2H-MoS<sub>2</sub> (P63/mmc) containing 2.3×10²¹ cm⁻³ substitutional N_S defects (6.25% of S sites), layered crystal in bulk form, neutral dopant superlattice, r2SCAN+rVV10 cell parameters of the undoped host, SOC excluded by r²SCAN on r²SCAN+rVV10 geometries (remark: not checked against measurements; its carriers are neither clearly free nor bound) -> change in energy on doping of the lowest level arising from the conduction band edge splitting 0.069 eV, CB-edge spectral weight in the lowest split level 41 %, energy of the second-lowest split conduction-band-edge level in the doped crystal relative to the undoped edge 0.177 eV, spectral weight (split conduction band edge, 2nd-lowest level) 22 %, doping-induced shift of the third-lowest sublevel of the split conduction band edge 0.279 eV, spectral weight of the third-lowest level into which the conduction band edge splits 20 %
2H-MoSe<sub>2</sub> (P63/mmc) containing 2.0×10²¹ cm⁻³ substitutional Cl_Se defects (6.25% of Se sites), layered crystal in bulk form, neutral dopant superlattice, r2SCAN+rVV10 cell parameters of the undoped host, SOC excluded by r²SCAN on r²SCAN+rVV10 geometries (remark: not checked against measurements) -> shift of the lowest majority-spin component of the split CBM relative to the undoped CBM -0.492 eV, spectral weight of the lowest-energy component of the split conduction band edge E<sub>c</sub> for majority-spin electrons 16 %, energy shift upon doping of the second-lowest majority-spin level of the split conduction band minimum -0.138 eV, spectral weight of the second-lowest level into which the conduction band edge splits (majority spin) 58 %, shift on doping of the third-lowest level into which the conduction band edge splits (majority spin) 0.112 eV, spectral weight of the third-lowest level into which the conduction band edge splits (majority spin) 12 %